formula & space group & case & method & remark & result \\
\hline
InAlP2 & I-42d & +1.5% biaxial strain in the (001) plane & HSE & without LO-TO splitting & top optical phonon 432 cm-1 \\
Fe5Pt & Cmmm, orthorhombic & - & HSE & doubtful: the run may have ended in a false, metastable or unconverged electronic or spin state & lowest optical phonon at the zone centre (negative if imaginary) -228.7 cm⁻¹ \\
CdZn2Se3 & Imm2, orthorhombic & under 4 GPa & Stillinger-Weber (force field) & - & volume 22.9 Å³/atom \\
Cu7Ge & Fm-3m, cubic & - & vdW-DF3-opt1 & - & volume 11.8 Å³/atom \\